First-principles data

## freestanding (101)-oriented HfO2 thin film 8 cation layers thick, cut from the ferroelectric orthorhombic Pca2_1 phase, c as the polar axis, biaxial strain of +3%, no adsorbates
LDA on r2SCAN+rVV10 geometries results
remark: not checked against measurements; it may have no barrier to the lower form; only metastable
vacuum level at the polarization's positive face minus that at its negative face: -1.30 eV